MoS3SeW (P3m1) / GGA-PBEsol / electron effective mass 0.56 m_e
Hf2O8TiV (Cm), under uniaxial strain of -1.5% in the [001] direction / GGA-PBEsol (remark: doubtful) / electron effective mass 2.41 m_e
AlGa3P4 (Cm), (001) biaxial strain, ε∥ = +3%, ε⊥ = 0 / GGA-PBE / electron effective mass 0.12 m_e
3R-MoSe2 (R3m) / GFN1-xTB (tight binding) (remark: doubtful: it relaxed to a cell whose proportions differ from the given one's by over 8%) / electron effective mass 0.93 m_e [experimental value: MoSe2 (P63/mmc): electron mass = 0.8 m_e (monolayer)]